DFT results

r²SCAN ΔSCF on r²SCAN+rVV10 geometries gives a C atom (in C4H10OSi; bonded to 2 H and 2 C) of the adsorbed product of the step O-H* + O-Si(nPr)(OMe)2* → (O)2Si(nPr)(OMe)* + MeOH (earlier: Si(nPr)(OMe)3 binds at O-H and loses OMe as MeOH) on SiO2 (amorphous, 4.1 surface OH per nm²) (surface coverage 0.69 nm⁻²) (remark: its lab check passed, but had no case like this; one small patch, and a learned potential made the glass; the surface is metastable, as it has a lower form; the product may have lower forms) a binding energy Eb of the carbon 1s level with respect to the vacuum level of the surface without adsorbates (calibrated to one measured line) of 290.84 eV.